crystal & symmetry & system & theory & result \\
\hline
intermetallic TaNb$_{4}$Ga$_{3}$ & No. 15 & - & r2SCAN meta-GGA & unit-cell parameter a 11.47 Å; unit-cell edge length b 10.27 Å; cell parameter along the c axis 5.103 Å \\
barium nickel fluoride (Ba$_{2}$NiF$_{6}$) & No. 164 & (0001) surface plane, film 9.0 angstroms in thickness & LDA+U & valence band maximum below the vacuum level 5.49 eV \\
TaMoRu3Pt3 & No. 187 & Pd dopant on a Pt site, 1 of 9 replaced & HSE06 hybrid DFT & substitution energy E$_{sub}$ 0.59 eV \\
(10-10)-oriented intermetallic YPtNi surface & No. 189 & film 5.9 angstroms in thickness & r2SCAN+rVV10 & DOS within ~0.2 eV of E$_{F}$ 0.876 states/eV per atom \\